Computed values

Formula  Space group  Case  Method  Result
ZnCdS₂  P3m1  -  Stillinger-Weber (force field)  volume 22.1 Å³/atom
Zn2Mn3O8  P63mc  neutral O vacancy (next to 3 Mn and 1 Zn), 26-atom cell  PBE  mean outward shift of the defect site's first shell of neighbours 0.169 Å; largest shift of a host atom 0.492 Å